{"formula": "Cs3K(NO3)2", "sg": "P-3m1, trigonal", "xc": "r2SCAN shifted to the HSE06 gap", "onset of direct absorption at 1 per μm [eV]": 3.02, "calculated onset above band gap [eV]": 0.04, "onset of direct absorption at 10 per μm [eV]": 3.05, "direct absorption at 589 nm [per μm]": 0.00, "efficiency of an ideal solar cell 0.5 μm thick by direct absorption [%]": 1.5}
{"formula": "PbTiSiO5", "sg": "C2/c, monoclinic", "xc": "r2SCAN shifted to the HSE06 gap", "onset of direct absorption at 1 per μm [eV]": 3.46, "calculated onset above band gap [eV]": 0.26, "onset of direct absorption at 10 per μm [eV]": 3.68, "direct absorption at 589 nm [per μm]": 0.00, "efficiency of an ideal solar cell 0.5 μm thick by direct absorption [%]": 1.6}
{"formula": "BaSmCuO2(BO3)", "sg": "P4bm, tetragonal", "xc": "r2SCAN shifted to the HSE06 gap", "remark": "4f levels left out", "onset of direct absorption at 1 per μm [eV]": 3.72, "calculated onset above band gap [eV]": 0.84, "onset of direct absorption at 10 per μm [eV]": 3.72, "direct absorption at 589 nm [per μm]": 0.00, "efficiency of an ideal solar cell 0.5 μm thick by direct absorption [%]": 0.4}
{"formula": "C4H10DyN3O12", "sg": "P-1, triclinic", "xc": "r2SCAN+rVV10 shifted to the HSE06 gap", "remark": "4f levels left out", "onset of direct absorption at 1 per μm [eV]": 5.26, "calculated onset above band gap [eV]": 0.07, "onset of direct absorption at 10 per μm [eV]": 6.53, "direct absorption at 589 nm [per μm]": 0.00, "efficiency of an ideal solar cell 0.5 μm thick by direct absorption [%]": 0.0}
{"formula": "Cs5H3I2", "sg": "C2/m", "xc": "r2SCAN+rVV10 shifted to the HSE06 gap", "onset of direct absorption at 1 per μm [eV]": 3.82, "calculated onset above band gap [eV]": 0.02, "onset of direct absorption at 10 per μm [eV]": 4.48, "direct absorption at 589 nm [per μm]": 0.00, "efficiency of an ideal solar cell 0.5 μm thick by direct absorption [%]": 0.2}
{"formula": "Rb2SnBr2Cl4", "sg": "I4/mmm, tetragonal", "xc": "r2SCAN+rVV10 shifted to the HSE06 gap", "onset of direct absorption at 1 per μm [eV]": 3.60, "calculated onset above band gap [eV]": 0.53, "onset of direct absorption at 10 per μm [eV]": 4.44, "direct absorption at 589 nm [per μm]": 0.00, "efficiency of an ideal solar cell 0.5 μm thick by direct absorption [%]": 0.8}
{"formula": "TlMnScF6", "sg": "P312, trigonal", "xc": "r2SCAN+U shifted to the HSE06 gap", "onset of direct absorption at 1 per μm [eV]": 5.82, "calculated onset above band gap [eV]": 0.40, "onset of direct absorption at 10 per μm [eV]": 6.98, "direct absorption at 589 nm [per μm]": 0.00, "efficiency of an ideal solar cell 0.5 μm thick by direct absorption [%]": 0.0}
{"formula": "samarium oxybromide (SmOBr)", "sg": "P4/nmm, tetragonal", "xc": "r2SCAN+rVV10 shifted to the HSE06 gap", "remark": "4f levels left out", "onset of direct absorption at 1 per μm [eV]": 6.18, "calculated onset above band gap [eV]": 0.59, "onset of direct absorption at 10 per μm [eV]": 6.33, "direct absorption at 589 nm [per μm]": 0.00, "efficiency of an ideal solar cell 0.5 μm thick by direct absorption [%]": 0.0}